Within DFT-PBEsol, monoclinic Zr3NbMo2N6 (space group No. 8) (-1% biaxial strain in the (010) plane) is found to have a density of states within about 0.4 eV of the Fermi energy of 0.297 states/eV per atom, a total energy per atom referenced to zero strain of 4.315 meV/atom and an avg. in-plane stress (+ = tension) of -6.090 GPa.
Within DFT-PBE, TiNbV2N4 (space group P3m1) (-4.5% biaxial strain in the (0001) plane) is found to have an atomic volume of 11.1 Å³ per atom.
Within DFT-PBEsol, rhombohedral ZrSiC2 (space group No. 160) (+2.25% uniaxial strain along [0001], other dimensions held) (remark: without LO-TO splitting) is found to have a maximum zone-center phonon frequency (no LO-TO splitting) of 726 cm⁻¹.
Within revPBE+D3(BJ), LaCu2 (space group P6/mmm) (remark: without LO-TO splitting) is found to have a maximum zone-center phonon frequency (no LO-TO splitting) of 203 cm⁻¹.
Within GW (G0W0 from PBEsol), PbSiC2 (space group P3m1) is found to have a calculated minimum direct band gap of 1.186 eV.
Within PET-MAD-S 1.6 (machine-learned potential), cubic Mg2AgCd (space group No. 225) (+1% uniaxial strain along [111]) is found to have an atomic volume of 19.2 Å³ per atom.
When unstrained SnO2 (P42/mnm) is measured, the band gap is 3.62 eV (300 K). Within PW91, fluorite-type SnO2 (space group No. 225) (on the lattice of ZrO2) (remark: doubtful: the gap is so narrow that the bands may be crossed or inverted) is found to have a calculated minimum direct band gap of 1.491 eV.
Within DFT-PBE, tetragonal Ru2PtAgAl (space group No. 107) is found to have a calculated VBM–CBM gap of 0.00 eV.
Within DFT-PBE, trigonal Ga5AlN6 (space group No. 157) (+0.75% biaxial strain in the (0001) plane) is found to have a lowest zone-centre optic mode frequency (negative when imaginary) of 144.8 cm⁻¹, an ε∞ (isotropic average) of 5.755, a long-wavelength refractive index n∞ averaged over polarisation directions of 2.399 and a birefringence (ne − no) of 0.025.
NbMoS3Se (space group P3m1) (-0.5% uniaxial strain along [1-100]) was studied in PBE+D3(BJ), where its length of lattice vector a equals 3.247 Å, its lattice constant c equals 12.08 Å, its calculated density equals 5.462 g cm⁻³, its nearest-neighbor distance averaged over all atoms equals 2.449 Å, its shortest Se nearest-neighbour distance equals 2.530 Å and its longest Se bond length in the first coordination shell equals 2.534 Å.
Within BKS (force field), β-quartz SiO2 (-2.25% uniaxial strain along [0001], other dimensions held) is found to have a total energy per atom referenced to zero strain of 5.130 meV/atom and a uniaxial normal stress (compression negative) of -5.309 GPa.
Within DFT-PBE, Zn2SSe (space group P3m1) (P3m1 order with 12% unlike pairs) (remark: doubtful: it includes the strain energy of another functional's geometry) is found to have an E − E(P3m1 order, 38% unlike pairs) of -0.387 meV/atom.
Experiment gives unstrained Co (A1, Fm-3m) a band gap of 0 eV (metallic, no gap). fcc Co (-1.5% uniaxial strain along [110], other dimensions held) was studied in optB88-vdW, where its calculated VBM–CBM gap equals 0.00 eV.
tetragonal TaAl (space group No. 123) was studied in PET-OMat-S (machine-learned potential), where its stiffness matrix element C44 equals 99.17 GPa, its νH equals 0.344, its polycrystalline longitudinal sound velocity equals 4.668 km/s, its polycrystalline transverse sound velocity equals 2.277 km/s and its elastic Debye temperature θD equals 297.4 K.
Within PET-OMat-S (machine-learned potential), hexagonal TiMoGe (space group No. 189) is found to have a Voigt–Reuss–Hill shear modulus of 63.37 GPa, a Young's modulus (Voigt–Reuss–Hill average) of 169.0 GPa, a stiffness matrix element C11 of 266.1 GPa, a stiffness matrix element C12 of 152.2 GPa, a stiffness matrix element C13 of 122.7 GPa and a stiffness matrix element C33 of 212.2 GPa.
Within DFT-PBE, rhombohedral LiBiTi2O6 (space group No. 146) (+1% biaxial strain in the (0001) plane) is found to have a direction-averaged hole mass mh (harmonic mean) of 2.176 m_e.
rhombohedral LaCeH6 (space group No. 166) (-1.2% biaxial strain in the (11-20) plane) was studied in DFT-PBEsol, where its spin polarization near the Fermi level equals 97.79 %, its max. atomic spin moment ms equals 0.904 μ_B, its total energy per atom referenced to zero strain equals 1.889 meV/atom and its avg. in-plane stress (+ = tension) equals -2.183 GPa.
cubic Cu3PdN (space group No. 221) was studied in DFT-PBEsol, where its atomic volume equals 11.2 Å³ per atom.
monoclinic Ba3Cd2Sb4 (space group No. 12) was studied in WC, where its calculated VBM–CBM gap equals 0.00 eV.
monoclinic AlBNP (space group No. 8) (+1% uniaxial strain along [001]) was studied in TPSS, where its calculated VBM–CBM gap equals 0.00 eV.
Within DFT-PBE, orthorhombic WMo3Te8 (space group No. 44) (+2% biaxial strain in the (010) plane, other dimensions held) is found to have a calculated minimum direct band gap of 0.840 eV.
monoclinic CoPt3GeSi3 (space group No. 6) was studied in SevenNet-0 (machine-learned potential), where its atomic volume equals 14.8 Å³ per atom.
trigonal Hf2TiC3 (space group No. 164) was studied in SevenNet-l3i5 (machine-learned potential), where its Voigt–Reuss–Hill shear modulus equals 174.1 GPa, its Young's modulus (Voigt–Reuss–Hill average) equals 422.5 GPa, its stiffness matrix element C11 equals 477.1 GPa, its stiffness matrix element C12 equals 128.4 GPa, its stiffness matrix element C13 equals 141.8 GPa and its stiffness matrix element C33 equals 436.8 GPa.
InGa3S4 (space group P3m1) (+1% biaxial strain in the (0001) plane) was studied in r²SCAN+rVV10, where its effective mass of electrons equals 0.20 m_e.